| Formula | Symmetry | Case | Theory | Remark | Result |
|---|---|---|---|---|---|
| HgZnCdMgTe4 | Pmm2 | uniaxial strain ε = +1% along [010] | HSE12s | - | calculated band gap 1.54 eV |
| ZrTi3O8 | Pm | - | WC | - | hole effective mass mh* harmonically averaged over directions 1.470 mₑ |
| CaCoF5 | C2/m | -3% biaxial strain in the (001) plane | PBEsol | - | mean atomic volume 13.7 Å^3/atom |
| ZrHf2GeO8 | C2/m | - | HSE06 | - | effective mass of electrons 0.61 mₑ |
| MoTaCr2C4 | P2/m | - | r2SCAN | - | formation enthalpy -0.16 eV atom⁻¹ |
| ReNbTa2Se8 | Pmm2 | - | PET-OMat-S (machine-learned potential) | doubtful: it includes the strain energy of another functional's geometry | formation enthalpy -0.70 eV atom⁻¹ |
| Al2B3N3As2 | R3m | constrained to the Al2B3N3P2 lattice | r2SCAN+rVV10 | - | nearest-neighbor distance averaged over all atoms 1.758 angstrom; mean first-shell distance at the As site 2.008 angstrom |
| C14H8N2 | P21 | at 1.5 GPa | rVV10 | doubtful: this method may have relaxed the cell to another structure than the given one | softest optical mode frequency at q = 0 (negative if unstable) 35.43 cm-1 |
| InFe3 | P63/mmc | - | PBEsol+DMFT | - | largest persistent d-electron local moment in the paramagnet 1.983 μ_B; largest instantaneous d-shell moment m_inst 2.443 μ_B |
| Ta3Zr2CN4 | P3m1 | - | PET-OMat-S (machine-learned potential) | - | compression modulus 263 GPa |
| Pt3RuSr2Si4 | P-4m2 | - | AM05 | - | formation enthalpy -0.89 eV atom⁻¹ |
| Fe2SrBa3S9 | P3m1 | - | HSE06 | not the ground state; doubtful: it includes the strain energy of another functional's geometry | formation enthalpy -1.10 eV atom⁻¹ |